Simulation summary

Crystal	Space group	Case	Theory	Remark	Result
clean AlN(11-20)	-	reaction NH3(g) → NH2* + H* (dissociative adsorption; NH2 goes to the Al atom and H to the N atom) at two bonded surface atoms (bare Al and bare N), 1.07 nm² cell	rev-vdW-DF2//r2SCAN+rVV10	r2SCAN+rVV10 missed its lab check on barriers	activation barrier relative to the adsorbed state 1.27 eV; transition-state energy relative to the separated reactants -0.59 eV; reverse barrier 0.87 eV
gaseous pyridine	-	C atom (bonded to H, N and C; one of 2 alike), isolated molecule	r2SCAN ΔSCF on r2SCAN+rVV10 geometries	-	vacuum-referenced C 1s core-level binding energy calibrated against one experimental peak 291.34 eV; carbon 1s core-electron binding energy shift (ΔCEBE) from C bonded to 4 H in gaseous CH4 0.50 eV; C 1s initial-state shift vs. C bound to 4 H in CH4(g) 1.67 eV; final-state contribution to the C 1s core-level shift relative to C bonded to 4 H in gas-phase CH4 -1.17 eV
breakdown of CH2NH2 already adsorbed on tungsten (110) into CH2* and NH2*	-	-	optB88-vdW//rev-vdW-DF2	not checked against measurements	reaction energy E_rxn, non-interacting separate adsorbates -1.06 eV
(0001) surface of β-Si3N4 bearing 6.0 NH2 and 6.0 NH per square nanometer	-	band of the C-H stretch of CH2 bonded to C and N (the lower in wavenumber of 2 such; 4 modes per cell) at the reacting site after the step N-H* + Hf(NEtMe)4 → N-Hf(NEtMe)3* + HNEtMe, 1.5 nm² cell	PBEsol	not checked against measurements; the product may have lower forms	integrated IR absorption intensity per cell, polarised along the surface normal 22 km/mol
a-InGaZnO (In:Ga:Zn = 1:4:1)	-	O atom (bonded to 2 In and 2 Ga; 3.78 Å from the defect) at an O vacancy (charge 0; the missing O was bonded to 1 In and 2 Ga; nearest metals Ga at 1.3 Å, Ga at 1.6 Å, In at 2.2 Å, In at 3.4 Å and Ga at 3.4 Å)	LAK on r2SCAN geometries	such values missed their lab check; a learned potential made the glass	¹⁷O quadrupolar coupling constant C_Q 2.08 MHz
CuAu-I ordered InGaAs2	P-4m2	vacancy of As, an ordered alloy, in its lowest form at each charge	DD-r2SCAN	not checked against measurements	algebraically smallest eigenvalue of P_ij, the elastic dipole tensor, in the +1 charge state with E_F at the valence-band edge (positive if the crystal expands) -10.5 eV; intermediate principal value of the force dipole tensor (elastic dipole, positive for dilation of the crystal) in the +1 charge state, E_F at the valence band top -3.9 eV; elastic dipole tensor, max. principal value (q = +1, E_F at VBM, > 0 for expansion) 3.7 eV
the reaction Al(C2H5)Br2* → Al(C2H5)Br* + Br* on Al/Sc-terminated Al3Sc(111)	-	-	rev-vdW-DF2	-	breaking Al-Br bond distance at the TS 3.43 Å; magnitude of the TS imaginary frequency with the slab atoms held fixed 58 cm⁻¹; q_ads(TS), net Bader charge -1.17 e; zero-point energy correction to the forward activation energy 0.00 eV
amorphous In-Ga-Zn oxide (In:Ga:Zn = 1:3:2)	-	O atom (neighbours Zn at 1.95 Å (which has 4 O), Zn at 2.04 Å (4 O), In at 2.10 Å (5 O), In at 2.14 Å (6 O)), defect-free, quenched sample 2, 1 eV broadening, energy scale calibrated to ZnO's measured peak	r2SCAN with half a core hole	such values missed their lab check; a learned potential made the glass	X-ray absorption onset E_onset at the O K edge (0.25 Mb criterion) 531.86 eV; O K-edge XAS centroid (528–548 eV) 539.07 eV; photon energy of the 1st of 3 absorption maxima at the oxygen K edge 533.5 eV; photon energy of O K-edge absorption peak 2 of 3 537.1 eV; hν at O K-edge XAS peak 3 of 3 541.5 eV
α-quartz SiO2(0001) with 9.7 geminal OH groups per nm²	-	etch step (*O)2Si(OH)2 + COF2(g) → (*O)2SiF(OH) + COF(OH)(g) (COF2 replacing OH), 1.44 nm² cell	ωB97M-V//r2SCAN+rVV10 with a CCSD(T) cluster correction	r2SCAN+rVV10 missed its lab check on barriers	activation barrier relative to the adsorbed state 1.38 eV; transition-state energy relative to the separated reactants 1.05 eV; backward barrier from the adsorbed product state 2.29 eV; E_a,overall (largest rise from any state to a later one, incl. desorption) 1.38 eV
gaseous CoF(CO)3	-	name: tricarbonylfluorocobalt	ωB97X-D3(BJ)	a ground state's spin is unsure	Co partial atomic charge (Hirshfeld) 0.14 e; F partial atomic charge (Hirshfeld) -0.36 e; Hirshfeld group charge per coordinated carbonyl 0.07 e; Hirshfeld spin density on Co 1.89; Hirshfeld spin density on F 0.13; spin population per CO ligand (Hirshfeld) -0.01
Ge(100)-(2×1) with 0.5 ML OH and 0.5 ML H (one of each on every dimer, OH all on one side of the row)	-	band of the symmetric C-H stretch of CH3 bonded to C (3 modes per cell) at the reacting site after the step O-H* + Hf(NEtMe)4 → O-Hf(NEtMe)3* + HNEtMe, 1.3 nm² cell	r2SCAN+rVV10	the product may have lower forms	position of the band's lowest-lying mode in the harmonic approximation 2990 cm⁻¹; harmonic wavenumber of the highest mode in the band 3013 cm⁻¹
gas-phase dissociative ionization e⁻ + SeHMe → SeH + CH3⁺ + 2 e⁻	-	-	CCSD(T)//ωB97X-D3(BJ)	not checked against measurements	thermochemical reaction threshold ΔE(0 K) 12.43 eV
amorphous InGaZnO4 of low density (5.24 g/cm³)	-	O atom (bonded to 1 In and 2 Ga; 3.68 Å from the defect) at interstitial H (charge -1; as H on metal; nearest metals Ga at 1.6 Å, Ga at 1.8 Å, Ga at 2.6 Å, Zn at 2.7 Å and Zn at 3.4 Å)	HSE06 on r2SCAN geometries	such values missed their lab check; a learned potential made the glass; usually not the lowest form at this charge	¹⁷O quadrupolar coupling constant C_Q 3.29 MHz
SiCl4 adsorbed on bare zinc-blende ZnS(110)	-	coverage 0.82 per nm², reacted: split into SiCl3 (on S and Zn) and Cl (on Zn), 1 Si-Cl bond opened	ωB97M-V//r2SCAN+rVV10	the same calculation in r2SCAN+rVV10 missed its lab check; other products may be lower	adsorption energy with surface reaction, referenced to the gas-phase molecule (exothermic negative) -0.75 eV
gaseous ReS3	-	name: rhenium trisulfide	ωB97M-V//ωB97X-D3(BJ)	-	Re 5d character of the added electron's orbital in the geometry-optimised anion 76 %; Re 6s character of the added electron's orbital in the geometry-optimised anion 20 %; r_rms (added-electron orbital, anion at its optimized geometry) 1.4 Å
monoclinic HfO2	P21/c	interstitial Na	DD-RSH-CAM	a lower state may be missing; the carriers may be the host's own; this method missed its lab check on levels	zero-phonon energy for hole capture at a centre of charge 0 6.20 eV; Franck-Condon shift d_FC for capture of a hole by a center of charge 0 1.02 eV; mean phonon energy of the q → q + 1 hole-capture transition with q = 0 66 meV; Huang–Rhys factor (lower bound) for hole capture in the 0 charge state 15.4; classical nonradiative hole-trapping barrier (defect charge 0 before capture) 6.55 eV; luminescence peak if a centre of charge 0 captures a hole radiatively 5.18 eV